DFT results

Compound	Case	Functional	Remark	Valence-band maximum relative to that of the wurtzite phase, aligned at the anions [eV]	CBM relative to wurtzite CBM (aligned at the anions) [eV]
Be-Ge codoped zincblende GaN with 8.33% and 8.33% of the cations replaced, respectively	fully relaxed Ga40Be4Ge4N48 supercell, one special quasi-random structure	HSE06 on r2SCAN+rVV10 geometries	not checked against measurements	-0.15	-0.09